Calculated properties

bixbyite In2O3 (Ia-3, #206), Be(In) defect, charge +1, spin 1, on the In site with 6 O at a mean 2.19 Å, about C1 symmetry, nucleus: In with 6 O at 2.12 to 2.27 Å, 2.23 Å from the atom with the most spin by DD-PBE0 on HSE06 geometries (remark: a lower, rearranged state exists) => e²Qq/h of ¹¹⁵In 129 MHz, spin density integrated over the atom's Voronoi cell -0.006 electrons
monoclinic InGaZnO4 (P2/m, #10), Li(Zn)–W(In), Ga and Zn ordered in rows, charge +1, spin 1/2, on the In site with 6 O at a mean 2.19 Å, about C1 symmetry, nucleus: In with 6 O at 2.14 to 2.26 Å, 3.34 Å from the atom with the most spin by HSE06 (remark: sensitive to the k-mesh) => e²Qq/h of ¹¹⁵In 158 MHz, nuclear quadrupole coupling asymmetry η 0.39, spin density integrated over the atom's Voronoi cell 0.016 electrons, s-orbital spin population in the atom's PAW sphere 0.014 electrons, net p-electron spin within the atom's projector augmented-wave sphere 0.005 electrons, integrated d spin density inside the atomic PAW sphere 0.001 electrons